Computed values

* amorphous phase of In-Ga-Zn-O with 3:2:1 cation stoichiometry, O atom (bonded to 3 In; 3.10 Å from the defect) at an O vacancy with one H 2.8 Å away (charge -1; as H on metal; the missing O was bonded to 4 In; the metals nearest to the vacant site are In at 1.7 Å, In at 2.0 Å, In at 2.2 Å, In at 2.4 Å and Ga at 3.4 Å): DFT-r2SCAN (remark: such values missed their lab check; a learned potential made the glass; it may ionize in a larger cell; metals trap two of the electrons, and in HSE06 such forms are almost never as stable as charge +1; the sign means little, as η is near 1) ¹⁷O NMR quadrupolar coupling parameter C_Q 5.25 MHz, electric field gradient asymmetry parameter 0.98
* amorphous phase of In-Ga-Zn-O with 1:1:2 cation stoichiometry, O atom (bonded to 2 Ga and 1 Zn; 2.84 Å from the defect) at interstitial H (charge +1; as a hydroxyl; nearest metals Zn at 2.5 Å, Zn at 2.5 Å, In at 2.7 Å, In at 2.7 Å and In at 2.7 Å): LAK on r²SCAN geometries (remark: such values missed their lab check; a learned potential made the glass; includes a lasting rearrangement of the glass) ¹⁷O NMR quadrupolar coupling parameter C_Q 4.27 MHz
* amorphous phase of In-Ga-Zn-O with 3:1:1 cation stoichiometry, O atom (bonded to 3 In; 2.98 Å from the defect) at interstitial H (charge -1; as a hydroxyl; nearest metals Zn at 2.6 Å, In at 2.9 Å, In at 2.9 Å, Ga at 3.0 Å and In at 3.1 Å): DFT-r2SCAN (remark: such values missed their lab check; a learned potential made the glass; it may ionize in a larger cell; metals trap two of the electrons, and in HSE06 such forms are almost never as stable as charge +1) ¹⁷O NMR quadrupolar coupling parameter C_Q 5.93 MHz, electric field gradient asymmetry parameter 0.65
* In-Zn-O in the amorphous phase (In:Zn at. ratio 1:5), O atom (bonded to 1 In and 2 Zn at 1.93 to 2.02 Å), undefected host, quenched structure no. 3: r²SCAN with semicore states (remark: such values missed their lab check; a learned potential made the glass) ¹⁷O NMR quadrupolar coupling parameter C_Q 4.25 MHz